First-principles data

Crystal	Space group	System	Functional	Theoretical direct band gap [eV]
(101̄0) KScSe₂ surface	P3̄m1, no. 164	13.6 Å thick	MS1	2.200